DFT results

crystal; symmetry; case; method; remark; result
Ti3Al3Si2C4; P-3m1; neutral Al on the Ti site (6-fold site), 48-atom supercell; DFT (r2SCAN); -; average outward displacement of the defect's nearest neighbors 0.004 Å
Ba2Au4Zn3Ga; P-4m2; neutral Au vacancy (site 1 of 3), 30-atom supercell; DFT (r2SCAN); -; "average outward displacement of the defect's nearest neighbors 0.030 Å; maximum change in position of a host atom 0.106 Å"
Pb4S2SeTe; Pm; neutral S on the Se site, 32-atom supercell; r²SCAN+rVV10; -; "average outward displacement of the defect's nearest neighbors -0.038 Å; maximum change in position of a host atom 0.086 Å"
Ag8Al3; C2/m; neutral Ag vacancy (site 2 of 4), 33-atom supercell; DFT (r2SCAN); -; "average outward displacement of the defect's nearest neighbors -0.050 Å; maximum change in position of a host atom 0.210 Å"
NbMo3Se8; P-6m2; neutral Se vacancy (site 4 of 4), 36-atom supercell; r²SCAN+D3(BJ); -; "average outward displacement of the defect's nearest neighbors 0.005 Å; maximum change in position of a host atom 0.099 Å"
rock-salt LaSb; Fm-3m; neutral Sb vacancy, 32-atom supercell; DFT (r2SCAN); -; "average outward displacement of the defect's nearest neighbors 0.071 Å; maximum change in position of a host atom 0.071 Å"
Ag2CuPO4; P1; neutral Ag vacancy (5-fold site), 32-atom supercell; DFT (r2SCAN); -; "average outward displacement of the defect's nearest neighbors 0.009 Å; maximum change in position of a host atom 0.197 Å"
ZnVF5; C2/c; neutral Zn vacancy, 28-atom supercell; DFT (r2SCAN); -; "average outward displacement of the defect's nearest neighbors 0.233 Å; maximum change in position of a host atom 0.595 Å"
MnFePt2Ni4; Pmm2; neutral Pt on the Ni site (site 1 of 4), 32-atom supercell; DFT (r2SCAN); -; "average outward displacement of the defect's nearest neighbors 0.040 Å; maximum change in position of a host atom 0.063 Å"
W2SSeTe2; P3m1; neutral Se vacancy, 24-atom cell; r²SCAN+rVV10; -; "average outward displacement of the defect's nearest neighbors -0.109 Å; maximum change in position of a host atom 0.132 Å"
BiAlF6; R-3; neutral Al vacancy, 32-atom cell; DFT (r2SCAN); -; "average outward displacement of the defect's nearest neighbors 0.282 Å; maximum change in position of a host atom 0.284 Å"
Al6P2As3Sb; Pm; neutral Al on the Sb site, 72-atom supercell; hybrid DFT (HSE06); -; "average outward displacement of the defect's nearest neighbors -0.072 Å; maximum change in position of a host atom 0.402 Å"
RbZn2BO3Br2; R32; neutral Zn on the Br site, 36-atom supercell; hybrid DFT (HSE06); -; "average outward displacement of the defect's nearest neighbors -0.014 Å; maximum change in position of a host atom 0.486 Å"
ZrCrNi4; F-43m; neutral Ni on the Cr site, 24-atom supercell; DFT-PBEsol; not the ground state; "average outward displacement of the defect's nearest neighbors -0.015 Å; maximum change in position of a host atom 0.079 Å"
HfTi5N4; P-1; neutral N vacancy (next to 1 Hf and 5 Ti), 30-atom supercell; DFT (r2SCAN); -; "average outward displacement of the defect's nearest neighbors 0.033 Å; maximum change in position of a host atom 0.102 Å"
In4Ga2AlAs7; R3m; neutral In vacancy (site 3 of 4), 56-atom supercell; DFT (r2SCAN); -; "average outward displacement of the defect's nearest neighbors -0.332 Å; maximum change in position of a host atom 0.398 Å"
MnFeCo2Ni4; P4mm; neutral Fe on the Mn site, 32-atom supercell; DFT-PBEsol; -; "average outward displacement of the defect's nearest neighbors -0.011 Å; maximum change in position of a host atom 0.015 Å"
Ti6CoSb2; P-62m; neutral Sb vacancy, 27-atom supercell; DFT (r2SCAN); -; "average outward displacement of the defect's nearest neighbors -0.025 Å; maximum change in position of a host atom 0.117 Å"
Pd5Au2Cu; I4/mmm; neutral Pd-on-Au antisite, 32-atom cell; DFT (r2SCAN); -; "average outward displacement of the defect's nearest neighbors -0.019 Å; maximum change in position of a host atom 0.025 Å"
ZnV2O6; Amm2; neutral Zn on the vanadium site (7-fold site), 36-atom supercell; DFT (r2SCAN); doubtful: the result may have an error that comes from the set-up or the analysis; average outward displacement of the defect's nearest neighbors 0.392 Å
GeAl2O4; Ama2; neutral Ge vacancy, 42-atom cell; hybrid DFT (HSE06); -; "average outward displacement of the defect's nearest neighbors 0.167 Å; maximum change in position of a host atom 0.370 Å"
Sc5AlN6; P-3m1; neutral N vacancy (site 3 of 3), 48-atom cell; DFT (r2SCAN); -; "average outward displacement of the defect's nearest neighbors 0.064 Å; maximum change in position of a host atom 0.068 Å"
Cs3H2F; P-3m1; neutral Cs vacancy (next to 3 F and 3 H), 24-atom supercell; DFT (r2SCAN); -; "average outward displacement of the defect's nearest neighbors 0.251 Å; maximum change in position of a host atom 0.259 Å"
Hf2MnCo3; R-3m; neutral Hf vacancy, 24-atom supercell; DFT-PBEsol; -; "average outward displacement of the defect's nearest neighbors -0.038 Å; maximum change in position of a host atom 0.494 Å"
Nb5W2; I4/mmm; neutral Nb vacancy (site 2 of 3), 35-atom cell; DFT (r2SCAN); doubtful: the result may have an error that comes from the set-up or the analysis; average outward displacement of the defect's nearest neighbors -0.025 Å
Cd3STe2; P3m1; neutral Te vacancy (site 4 of 4), 48-atom supercell; DFT (r2SCAN); -; "average outward displacement of the defect's nearest neighbors -0.347 Å; maximum change in position of a host atom 0.633 Å"
CaSn2S5; Pmmn; neutral Ca vacancy, 32-atom supercell; r²SCAN+D3(BJ); -; "average outward displacement of the defect's nearest neighbors -0.366 Å; maximum change in position of a host atom 0.577 Å"
BaCuBi; P63/mmc; neutral Ba vacancy, 24-atom supercell; DFT (r2SCAN); -; "average outward displacement of the defect's nearest neighbors -0.020 Å; maximum change in position of a host atom 0.052 Å"
MgCd6Se3Te4; R3m; neutral Te vacancy (site 1 of 4), 42-atom supercell; hybrid DFT (HSE06); -; "average outward displacement of the defect's nearest neighbors -0.384 Å; maximum change in position of a host atom 0.835 Å"
TaWMoSi6; I4mm; neutral Ta on the W site, 36-atom supercell; DFT (r2SCAN); -; "average outward displacement of the defect's nearest neighbors 0.017 Å; maximum change in position of a host atom 0.023 Å"
GaAlBP3; P3m1; neutral B-on-Ga antisite, 54-atom cell; hybrid DFT (HSE06); -; "average outward displacement of the defect's nearest neighbors -0.277 Å; maximum change in position of a host atom 0.292 Å"
La8Ir3Te4Se; R-3m; neutral Ir-on-Te antisite (site 2 of 2), 32-atom cell; DFT (r2SCAN); -; "average outward displacement of the defect's nearest neighbors -0.286 Å; maximum change in position of a host atom 0.335 Å"